DFT results

When C on Si's site with added H near the interface of nitrided SiO2 on 4H-SiC(11-20) (6.8 Å into the 4H-SiC from interface 1) is calculated with HSE06 hybrid DFT (remark: one site in one model; the passivant doesn't stay bonded at the defect; this method missed its lab check), the C-13 Fermi-contact coupling constant of the atom with the highest spin density, charge state 0 is 102.9 MHz.